Simulation summary

tetragonal Na₂TlCl₅ (I4mm)
functional: DFT-LDA
volume: 32.6 Å³ per atom